Simulation summary

gaseous C2H2, name: acetylene by ωB97M-V//ωB97X-D3(BJ) → change in cation energy upon geometry optimization from the neutral structure -0.11 eV
gaseous RhCp(C4H6), name: (butadiene)(cyclopentadienyl)rhodium by ωB97M-V//ωB97X-D3(BJ) → change in cation energy upon geometry optimization from the neutral structure -0.50 eV